First-principles data

MgCd3Zn4O8 (space group No. 6) / DFT (PBEsol) (remark: doubtful: the gap is so narrow that the bands may be inverted) / me*: 0.10 m0
MgCdZn2O4 (space group No. 6), [001] axis strained uniaxially by +2% / DFT-LDA / me*: 0.16 m0
21R-carborundum / WC / me*: 0.46 m0; vs expt.: SiC (phase not stated): electron mass = 0.6 m_e
InGa2Al3P6 (space group No. 6), +1.5% (010) biaxial strain / DFT (PBE) (remark: doubtful) / me*: 0.40 m0
Rb2GeSe3 (space group No. 12), +3% (001) biaxial strain / DFT-LDA / me*: 0.92 m0
ordered W0.75Mo0.25S2 (space group No. 44), +1.6% (010) biaxial strain / PBE+D3(BJ) / me*: 0.56 m0
CaReH9 (space group No. 194) / DFT (PBEsol) / me*: 1.59 m0
Zn2SnGeN4 (space group No. 7), [001] axis strained uniaxially by +0.75% / DFT-LDA (remark: doubtful: the differences between the cells may be largely numerical noise or rounding) / me*: 0.10 m0
GaAlB2N4 (space group No. 38), uniaxial ε_[100] = +2%, ε⊥ = 0 / vdW-DF-cx / me*: 0.47 m0
yttrium orthoniobate (space group No. 115), at a pressure of 10 GPa / SCAN (remark: doubtful) / me*: 0.67 m0
alpha-Si3N4 (space group P31c), +2.4% biaxial strain in the (10-10) plane / GFN1-xTB (tight binding) / me*: 0.97 m0; vs expt.: Si3N4 (amorphous): electron mass = 0.5 m_e (film, approximate value)
ordered KCl0.75Br0.25 (space group No. 166), +1% (0001) biaxial strain / RPBE+D3 / me*: 0.44 m0